Calculated properties

With PBE0, we obtain for Mg2SbBr (R3m) a calculated minimum direct energy gap of 0.969 eV. With DFT-LDA, we obtain for GaScO3 (R-3) (-1.5% uniaxial strain along [11-20]) a calculated minimum direct energy gap of 4.290 eV.